DFT results

- tetragonal yttrium tantalate (#88), positive charge carriers (holes): r²SCAN + spin-orbit coupling Seebeck coefficient at 600 K (doping 1e+18 per cm³) 809 μV/K, Seebeck coefficient at 600 K (doping 1e+19 per cm³) 611 μV/K, Seebeck coefficient at 600 K (doping 1e+20 per cm³) 413 μV/K, Seebeck coefficient at 600 K (doping 1e+21 per cm³) 217 μV/K
- silver aluminum fluoride Ag2AlF5 (#71): r2SCAN vibrational free energy (50 K) 49 meV/atom, vibrational free energy (100 K) 46 meV/atom, vibrational free energy (200 K) 31 meV/atom, vibrational free energy (298 K) 6 meV/atom, vibrational free energy (600 K) -107 meV/atom, vibrational free energy (1000 K) -315 meV/atom